DFT (r2SCAN) run on Th3CrLu2O12 [No. 67] finished: V/N = 13.7 Å³/atom